Calculated properties

When the (010) surface of FeTa2O6 (C2/m) (3.8 Å film) is calculated with r²SCAN+rVV10, the largest spin moment on one atom is 3.410 μB.

When Cs$_2$LiMnO$_4$ (cesium lithium manganese oxide) (No. 36) is calculated with r²SCAN+rVV10, the largest spin moment on one atom is 1.532 μB.